Formula, Case, Functional, Remark, "Reaction energy to the adsorbed products, relative to the separated reactants [eV]", Reaction energy from the separated reactants to the separated products [eV], Energy cost of desorbing the volatile by-product [eV]
"amorphous HfO2 with 6.7 OH per nm², carrying the product of O-H* + MoOF4 → O-MoOF3* + HF", "reaction MoOF3* + H2 → MoHOF2* + HF, 1.19 nm² cell", ωB97M-V//r2SCAN+rVV10, not checked against measurements; one patch of a glass that a learned potential made; the precursor's own reaction is doubtful, 0.89, 1.27, 0.39